Computed values

According to r2SCAN, the (11-1) surface of Ba2V2O7 in C2/m (ending in 2 O over V) has a filled surface-state position with respect to the VB maximum of 0.32 eV and a half the trace of the surface stress tensor (tensile positive) of 1.8 N/m. At the r2SCAN level, the (11-20) face of aphthitalite (K3Na(SO4)2) (2 O termination above K3NaS2O4) shows a filled surface-state position with respect to the VB maximum of 0.40 eV, an E_CBM − E_SS (lowest unoccupied surface state) of 0.59 eV and a half the trace of the surface stress tensor (tensile positive) of 0.1 N/m. According to r2SCAN, the (01-1) surface of Mg2B2O5 in P-1 (ending in O over Mg) has a filled surface-state position with respect to the VB maximum of 0.16 eV, an E_CBM − E_SS (lowest unoccupied surface state) of 0.35 eV and a half the trace of the surface stress tensor (tensile positive) of 1.4 N/m. At the r2SCAN+U level, the (100) face of NaLaNiWO6 in No. 11 (2 O termination above O and Na) shows a filled surface-state position with respect to the VB maximum of 0.28 eV, an E_CBM − E_SS (lowest unoccupied surface state) of 0.87 eV and a half the trace of the surface stress tensor (tensile positive) of 0.3 N/m. According to r2SCAN, the (201) surface of BaZrF6 in Cmme (ending in 4 F over 2 F) has a filled surface-state position with respect to the VB maximum of 0.33 eV and a half the trace of the surface stress tensor (tensile positive) of 1.4 N/m. At the r2SCAN+rVV10 level, the (110) face of Al(OH)2Br·2H2O in No. 15 (H termination above Br) shows a filled surface-state position with respect to the VB maximum of 0.53 eV and a half the trace of the surface stress tensor (tensile positive) of 0.6 N/m. At the r2SCAN level, the (01-12) face of lead platinum fluoride (PbPtF6) in No. 166 (F termination above 2 F) shows a filled surface-state position with respect to the VB maximum of 0.48 eV, an E_CBM − E_SS (lowest unoccupied surface state) of 0.11 eV and a half the trace of the surface stress tensor (tensile positive) of 0.7 N/m. According to r2SCAN+rVV10, the (011) face of CHKN2 in No. 19 (H termination above NH) has a filled surface-state position with respect to the VB maximum of 0.35 eV and a half the trace of the surface stress tensor (tensile positive) of 0.1 N/m. According to r2SCAN, the (001) face of lutetium titanium oxide (Lu2TiO5) in No. 62 (O termination above Lu) has a filled surface-state position with respect to the VB maximum of 0.91 eV and a half the trace of the surface stress tensor (tensile positive) of 2.2 N/m. According to r2SCAN, the (210) face of MgGaO(BO3) in No. 62 (4 O termination above B) has a filled surface-state position with respect to the VB maximum of 0.28 eV, an E_CBM − E_SS (lowest unoccupied surface state) of 0.16 eV and a half the trace of the surface stress tensor (tensile positive) of 1.9 N/m. At the r2SCAN level, the (210) face of RbBa2(N3)5 in No. 13 (3 N termination above 2 N, 3 N and RbBa2N3) shows a filled surface-state position with respect to the VB maximum of 0.41 eV and a half the trace of the surface stress tensor (tensile positive) of 0.2 N/m. According to r2SCAN, the (100) face of strontium tin oxide (Sr3Sn2O7) in No. 63 (O termination above Sr) has a filled surface-state position with respect to the VB maximum of 0.16 eV and a half the trace of the surface stress tensor (tensile positive) of 1.1 N/m. At the r2SCAN+rVV10 level, the (100) surface of Sr3P4 in Fdd2 (ending in P over P and 3 Sr) shows a filled surface-state position with respect to the VB maximum of 0.45 eV and a half the trace of the surface stress tensor (tensile positive) of -0.9 N/m. At the r2SCAN level, the (10-12) face of Na3La9O3(BO3)8 in No. 189 (O (out of O2B) termination above half a layer of O, LaO, OB (out of O2B) and NaLaO4B2) shows a filled surface-state position with respect to the VB maximum of 0.27 eV, an E_CBM − E_SS (lowest unoccupied surface state) of 0.51 eV and a half the trace of the surface stress tensor (tensile positive) of 0.3 N/m. According to r2SCAN, the (001) face of barium molybdenum oxide (BaMoO4) in No. 12 (BaO2 (out of BaO3) termination above 2 O and, on the other side, O (out of BaO3) termination above O) has a filled surface-state position with respect to the VB maximum of 0.24 eV and a directionally averaged mean tensile surface stress f of 0.9 N/m. According to r2SCAN, the (001) surface of Ba2ZrF8 in Pnma (ending in 2 F over F) has a filled surface-state position with respect to the VB maximum of 0.77 eV and a half the trace of the surface stress tensor (tensile positive) of 0.7 N/m.